DFT results

orthorhombic Fe₃Al₂Si₄ (010) on top of face-centered cubic Al (111) was studied in r2SCAN+rVV10, where its separation work equals 2.34 J/m2, its shortest interatomic distance across the interface equals 2.36 Å and its work function of Fe₃Al₂Si₄ minus that of Al equals -0.0630 eV.
Within r2SCAN+rVV10, the Na (110)/baddeleyite-type HfO₂ (111) interface is found to have a film–substrate separation of 1.91 Å.
fcc Co (111) on top of cubic TiC (100), fit 2 was studied in r2SCAN+rVV10, where its separation work equals 3.42 J/m2, its shortest interatomic distance across the interface equals 2.10 Å and its work function of Co minus that of TiC equals 0.619 eV.
Within r2SCAN+rVV10, 413 MAX phase AlTi₄N₃ (0001) on top of monoclinic HfZrO₄ (102) [ferroelectric hafnia (210)] (remark: this method failed a lab check: work of separation) is found to have a separation work of 2.17 J/m2.
loellingite FeAs₂ (101) on top of orthorhombic perovskite BaTiO₃ (010), fit 2 was studied in r2SCAN+rVV10, where its separation work equals 0.927 J/m2, its shortest interatomic distance across the interface equals 1.95 Å and its interfacial dipole energy equals 1.33 eV.
hexagonal C (0001) on top of cubic SrN₂O₆ (111) was studied in r2SCAN+rVV10 (remark: this method failed a lab check: work of separation), where its separation work equals 0.173 J/m2.
the cubic GaAs (110)/triclinic Te₃SeO₈ (001) heterointerface was studied in r2SCAN+rVV10 with HSE06 band edges, where its valence band step from Te₃SeO₈ to GaAs equals 2.02 eV and its conduction band step from Te₃SeO₈ to GaAs equals -0.596 eV.
P63/mmc Li3As(0001) on P63/m Si3N4(0001), fit 2 was studied in r2SCAN+rVV10 with HSE06 band edges, where its valence band step from Si₃N₄ to Li₃As equals 0.735 eV and its conduction band step from Si₃N₄ to Li₃As equals -3.97 eV.
the Hg₀.₂₅Mg₀.₇₅Se₀.₆₈₇₅Te₀.₃₁₂₅/In₀.₁₈₇₅Al₀.₈₁₂₅As₀.₃₇₅Sb₀.₆₂₅ interface, pseudomorphic on GaSb(110) was studied in HSE06 with spin–orbit coupling, where its valence band step from In₀.₁₈₇₅Al₀.₈₁₂₅As₀.₃₇₅Sb₀.₆₂₅ to Hg₀.₂₅Mg₀.₇₅Se₀.₆₈₇₅Te₀.₃₁₂₅ equals -1.00 eV, its theoretical energy gap of Hg₀.₂₅Mg₀.₇₅Se₀.₆₈₇₅Te₀.₃₁₂₅ equals 1.85 eV and its theoretical energy gap of In₀.₁₈₇₅Al₀.₈₁₂₅As₀.₃₇₅Sb₀.₆₂₅ equals 1.45 eV.
Within DFT (r2SCAN), the RhGe/GaP (100) interface is found to have a specific interface energy γ_i of 0.924 J/m2.
cubic Ge (110) on top of tetragonal CuGaSe₂ (110) was studied in r2SCAN+rVV10, where its separation work equals 1.61 J/m2, its shortest interatomic distance across the interface equals 2.30 Å and its interfacial dipole energy equals 0.0405 eV.
Within HSE06 with spin–orbit coupling, the MgSe/MgSe₁₋ₓTeₓ (x = 0.3125) interface, pseudomorphic on MgSe₀.₈₇₅Te₀.₁₂₅(001) is found to have a conduction band step from MgSe to MgSe₀.₆₈₇₅Te₀.₃₁₂₅ of 0.0879 eV, a valence band step from MgSe₀.₆₈₇₅Te₀.₃₁₂₅ to MgSe of -0.759 eV, a theoretical energy gap of MgSe of 3.47 eV and a theoretical energy gap of MgSe₀.₆₈₇₅Te₀.₃₁₂₅ of 2.79 eV.
Within DFT (r2SCAN), Li solute in Cu at 700 K is found to have a grain-boundary segregation free energy ΔG_seg of -0.241 eV, a solute segregation energy at the strongest trapping site of -0.238 eV and a volume change per solute atom of 0.374 Å^3.
Within r2SCAN+rVV10 with HSE06 band edges, the β-BiF₃ (100)/cubic InP (111)A heterointerface, fit 2 is found to have a valence band step from InP to BiF₃ of -3.41 eV.
Within r2SCAN+rVV10, hexagonal Hf₂S (0001) on top of cubic VFeSb (110) is found to have a shortest interatomic distance across the interface of 2.46 Å and an interfacial dipole energy of 0.433 eV.
Within r2SCAN with hybrid band edges, a film of a-ErLaO₃ on GaN (remark: a learned potential made the glass; 4f levels left out) is found to have a valence band step from ErLaO₃ to GaN of 0.449 eV.
the rhombohedral LaAlO₃ (101̄4)/orthorhombic perovskite YScO₃ (100) heterointerface was studied in r2SCAN+rVV10 with HSE06 band edges, where its valence band step from YScO₃ to LaAlO₃ equals -0.0704 eV and its conduction band step from YScO₃ to LaAlO₃ equals -1.13 eV.
HfS₂ monolayer on a Pd (111) electrode was studied in r2SCAN+rVV10 with HSE06 band edges (remark: this method failed a lab check: a barrier's change between two contacts, against spectra), where its electron Schottky barrier equals 0.540 eV and its hole Schottky barrier equals 1.51 eV.
Within r2SCAN with HSE06 band edges, BaMo on a-Al₂O₃ (remark: a learned potential made the glass; doubtful) is found to have a hole Schottky barrier of 5.07 eV.
Pmmn CrSBr(001) on F-43m TiCoSb(110) was studied in r2SCAN+rVV10 with HSE06 band edges, where its valence band step from TiCoSb to CrSBr equals -0.908 eV and its conduction band step from TiCoSb to CrSBr equals -0.575 eV.
Within r2SCAN+rVV10, Fm-3m Al(111) on P-3m1 Ba5Ta4O15(0001) (remark: this method failed a lab check: work of separation) is found to have a separation work of 0.540 J/m2.
the orthorhombic NaAlF₄ (010)/InSe (0001) [P6̄m2] heterointerface was studied in r2SCAN+rVV10 with HSE06 band edges, where its valence band step from InSe to NaAlF₄ equals -3.95 eV and its conduction band step from InSe to NaAlF₄ equals 4.24 eV.
monolayer ScOBr stacked on monolayer Cu₂WS₄ was studied in r2SCAN+rVV10 with HSE06 band edges, where its conduction band step from Cu₂WS₄ to ScOBr equals 0.619 eV.
Within r2SCAN+rVV10 with HSE06 band edges, the chalcopyrite MgGeP₂ (001)/cubic CdS (100) heterointerface is found to have a valence band step from CdS to MgGeP₂ of 0.433 eV and a conduction band step from CdS to MgGeP₂ of 0.408 eV.